formula	symmetry	method	electron effective mass m* [m_0]
Sc3GaS6	#36	r²SCAN	1.10